Calculated properties

| Formula | System | Method | Remark | Relative energy of the parent bulk polymorph, referenced to bulk monoclinic P21/c [meV per cation] |
|---|---|---|---|---|
| a free-standing (011) film of 8 cation layers cut from polar orthorhombic (Pca21) HfO2 | polar axis c, with 1 × (O added as a peroxide) on each face per 37 Å² cell | one-shot HSE06 on r2SCAN+rVV10 orbitals and geometries | not checked against measurements | 71.9 |
| vacuum-separated Hf0.5Zr0.5O2 (001) slab containing 6 cation planes and constructed from the non-centrosymmetric orthorhombic structure (space group Pca2_1) | polar axis c, Hf and Zr in alternate planes, with 1 × (O replaced by NH) on each face per 26 Å² cell, faces named by its polarization as cut | r2SCAN+rVV10 | not checked against measurements | 39.3 |
| free-standing ZrO2 slab (parent phase: tetragonal P42/nmc, orientation: (100), cation layers: 8) | indexed in a 3.6 × 3.6 × 5.2 Å basis, double-sided replacement of oxygen with NH, 3 per side per 37 Å² cell | r2SCAN on r2SCAN+rVV10 geometries | not checked against measurements | 79.8 |